{"formula": "α-AlF3", "sg": "R-3c", "xc": "DFT-PBEsol", "remark": "doubtful: two programs disagree under PBEsol", "m_h* (harmonic average over directions) [m_0]": 4.810}
{"formula": "TiSiO₄ (titanium orthosilicate)", "sg": "P3̄m1, #164", "case": "using the HfSiO₄ cell parameters", "xc": "DFT-r2SCAN", "m_h* (harmonic average over directions) [m_0]": 1.657}
{"formula": "CdCl₂ (cadmium chloride)", "sg": "Ibam, #72", "xc": "DFT (LDA)", "m_h* (harmonic average over directions) [m_0]": 1.095}
{"formula": "InGa4AlP6", "sg": "Cm", "xc": "DFT-PBEsol", "m_h* (harmonic average over directions) [m_0]": 0.280}
{"formula": "ordered Ge₀.₆₂₅Si₀.₃₇₅", "sg": "R3m, #160", "case": "[0001] axis strained uniaxially by +0.75%", "xc": "DFT-PBEsol", "m_h* (harmonic average over directions) [m_0]": 0.110}
{"formula": "AgHf₂IrSn₂", "sg": "R3m, #160", "xc": "SCAN", "m_h* (harmonic average over directions) [m_0]": 0.460}
{"formula": "AlBNP", "sg": "P3m1, #156", "case": "biaxially strained by -3% in the (0001) plane, cell otherwise fixed", "xc": "DFT-PBE", "m_h* (harmonic average over directions) [m_0]": 0.393, "strain energy [meV/atom]": 31.29, "mean in-plane stress (negative in compression) [GPa]": -15.12}
{"formula": "pre-perovskite lead titanate", "sg": "I4/m, #87", "case": "biaxially strained by +3% in the (001) plane, cell otherwise fixed", "xc": "DFT-PBEsol", "m_h* (harmonic average over directions) [m_0]": 1.082, "strain energy [meV/atom]": 7.294, "mean in-plane stress (negative in compression) [GPa]": 2.854}